Simulation summary

| compound | space group | case | experiment | method | result |
|---|---|---|---|---|---|
| CuAu-I ordered InGaAs2 | P-4m2 | - | - | r²SCAN with spin-orbit coupling | split-off energy Δ0 at the VBM in r²SCAN 0.338 eV; r²SCAN spin-splitting energy ΔE at the VBM 0.000 meV; linear-in-k spin-splitting parameter of the valence band edge from r²SCAN 0.05 eV Å; proportion of Rashba-type spin texture at the VB edge calculated with r²SCAN 0.00 %; spin splitting at the bottom of the conduction band with the r2SCAN meta-GGA 0.000 meV |
| ZnBe3Se4 | P-43m | - | - | derived from AMSET without the carriers' screening of phonons (r²SCAN's bands fitted to HSE06's, with spin-orbit coupling), and from the phonons' Boltzmann equation (r²SCAN+rVV10) | figure of merit zT at 900 K and optimal electron doping, with κl scaled from its 300 K value 0.199 |
| ZrSnO3 | R-3c | - | - | r2SCAN | formation energy from the elements -2.54 eV atom⁻¹ |
| chromium(III) vanadate-III | - | - | bulk modulus 63 GPa (CrVO4-type) | r2SCAN | K0 109 GPa |
| Cu6Mn9O20 | Cm | - | - | r2SCAN | mean O 1s core-level shift due to screening 0.34 eV |
| Mg2HgZn2Se5 | I-4m2 | - | - | Boltzmann equation in r²SCAN+rVV10 | Wigner coherence term as a fraction of the total lattice thermal conductivity at 300 K (r2SCAN, Boltzmann transport) 4.48 %; ratio of κL in the most conductive direction to that in the least conductive at 300 K (Boltzmann transport, r²SCAN) 3.19; lattice thermal conductivity along the least conductive direction at 300 K (BTE, r2SCAN) 0.99 W/(m·K); mean relative spectral width of the phonon modes at 300 K from Boltzmann transport theory at the r²SCAN level 2.52 %; lattice thermal conductivity (κxx + κyy + κzz)/3 at 300 K (r2SCAN, BTE) 2.42 W/(m·K) |
| AgMgInTe3 | Cm | - | - | HSE06 | calculated band gap Eg 1.20 eV |
| MgZnS2 | Pna21 | temperature: 300 | - | Boltzmann equation in r²SCAN | directionally averaged lattice contribution to the thermal conductivity at 300 K (DFT, r2SCAN) 12.6 W/(m·K); lattice thermal conductivity along the least conductive direction at 300 K (BTE, r2SCAN) 11.75 W/(m·K); ratio of κL in the most conductive direction to that in the least conductive at 300 K (Boltzmann transport, r²SCAN) 1.17; mean relative spectral width of the phonon modes at 300 K from Boltzmann transport theory at the r²SCAN level 1.00 %; Wigner coherence term as a fraction of the total lattice thermal conductivity at 300 K (r2SCAN, Boltzmann transport) 1.00 % |